First-principles data

rock-salt SrO (space group Fm-3m), at 6 GPa | GGA-PBEsol | lattice constant a 5.039 Å | density 5.380 g/cm³ | mean distance to the nearest neighbour 2.519 Å | shortest distance from O to its first shell of neighbours 2.519 Å | longest distance from O to its first shell of neighbours 2.519 Å | change in volume -5.469 %; vs lab value: SrO (rock salt, Fm-3m) at ambient pressure: density 4.99 g/cm³ (300 K, X-ray density); SrO (rocksalt, Fm-3m) at ambient pressure: a = 5.16 Å (298 K)
B32 InNa, ε_biax = +2.4% in the (001) plane | GGA-PBEsol | density 4.601 g/cm³ | mean distance to the nearest neighbour 3.187 Å | shortest distance from In to its first shell of neighbours 3.187 Å | longest distance from In to its first shell of neighbours 3.187 Å | strain normal to the (001) plane -2.930 %; vs lab value: unstrained InNa (B32, Fd-3m): density 4.7 g/cm³
L12 MgAg3 (space group Pm-3m) | GGA-PBEsol | phonon-limited resistivity at 300 K 3.0 μΩ cm
CaCN2 (space group R-3m, #166), ε_biax = +0.8% in the (0001) plane | r²SCAN | calculated smallest direct gap 4.782 eV